With evGW0@r2SCAN, we obtain for BSb (P4₂/mnm, tetragonal) a calculated band gap of 1.0 eV.

Calculations on Ga₂Ag₃Ca (Cmmm, orthorhombic) (biaxial ε_∥ = +1%, (001) plane) with HISS yield a calculated band gap of 0.0 eV.

Calculations on Nb₃Si₂ (P4/mbm, tetragonal) with HSE06 hybrid DFT yield a calculated band gap of 0.0 eV.

With DD-r2SCANH+SOC, we obtain for LiSn2I5 (C2) a calculated band gap of 1.6 eV.

With HSE06 hybrid DFT, we obtain for 9R-RuBaO₃ (+1.6% axial strain along [0001] at fixed cross-section) a calculated band gap of 0.0 eV.

Calculations on AlTaTiC (P6₃mc, hexagonal) with HISS+SOC yield a calculated band gap of 0.0 eV.

With GGA-PBEsol, we obtain for CdAuCsSe₂ (Cmme, orthorhombic) a calculated band gap of 1.7 eV.

Calculations on Ag2HgSnS2Se2 (C2) with GGA-PBEsol yield a calculated band gap of 0.0 eV.